rev-vdW-DF2 gives chd adsorbed on Mo(110) precovered with 1.7 C6H6 per nm² (1.75 nm² cell, chd: 1,3-cyclohexadiene) a shortest bond from adsorbate C to surface Mo of 2.17 Å, a shortest bond from adsorbate H to surface Mo of 2.14 Å and a longest C-C bond length within the adsorbate of 1.54 Å.